Calculated properties

- MgO/CaO superlattice (rock salt, (111) orientation), alternating 2 and 2 cation planes, zero stress: LDA (remark: not checked against measurements) total energy minus that of 0.5 rock-salt MgO + 0.5 rock-salt CaO 162.8 meV per formula unit